DFT results

* Pca2_1 Hf0.5Zr0.5O2 (100) slab in vacuum (6 cation layers), polar axis [001], Hf planes alternating with Zr planes, NH-for-O substitution at a coverage of 1 per 26 Å² on each surface: r²SCAN+rVV10 (remark: not checked against measurements; sensitive to the arrangement of H; the k-mesh can miss a band edge) electron affinity (from the bulk band edge, polarization's positive face) 2.24 eV, electron affinity (from the bulk band edge, polarization's negative face) 2.45 eV
* free-standing HfO2(111) (rhombohedral R3 parent phase, thickness of 5 cation layers), indexed on a 5.1 × 5.1 × 5.1 Å cell, with 4 H2O taken up on each face per 44 Å² cell, faces named by its polarization as cut: one-shot HSE06 on r²SCAN+rVV10 orbitals and geometries (remark: not checked against measurements; the lowest empty level may be a vacuum state; the film left that phase as it relaxed, and what it became depends on the search; some molecules are loosely bound and turn easily; sensitive to the arrangement of H; the k-mesh can miss a band edge) electron affinity (polarization's positive face) 2.01 eV, electron affinity (polarization's negative face) 0.54 eV, calculated band gap (counting any surface states) 5.8 eV
* t-ZrO2 (110) slab in vacuum (P42/nmc, 6 cation layers), reference cell for hkl: 3.6 × 3.6 × 5.2 Å, adsorbate loading per face: 3 H2O per 26 Å²: r²SCAN+rVV10 (remark: not checked against measurements; some molecules are loosely bound and turn easily; sensitive to the arrangement of H; the k-mesh can miss a band edge) electron affinity (from the bulk band edge, mean of both faces) 1.60 eV